DFT results

| crystal | case | theory | remark | result |
|---|---|---|---|---|
| aminated m-HfO₂(001) (3.8 μ-NH₂ nm⁻², 3.8 μ-OH nm⁻²) | Cl atom (bonded to Hf, and to Hf of the surface; accepting an H bond from N; one of 2 alike) of intact adsorbed HfCl4, 0.95 nm⁻² coverage | r2SCAN ΔSCF on r2SCAN+rVV10 geometries | its lab check passed, but had no case like this; the surface is metastable, as it has a lower form | BE(Cl 2p3/2) relative to E_vac of the surface prior to adsorption (single-line experimental calibration) 203.13 eV |
| pristine CoSi₂(111) terminated by a complete Si–Co–Si triple layer | Cl atom (in Cl2Ga; bonded to Ga) of reacted GaCl3 (split into Cl2Ga (on Co and Si) and Cl (on Co and Si)), 0.91 nm⁻² coverage | RPBE ΔSCF on r2SCAN+rVV10 geometries | its lab check passed, but had no case like this; other products may be lower | Cl 2p3/2 binding energy (referenced to the Fermi level, calibrated to one measured line) 198.69 eV |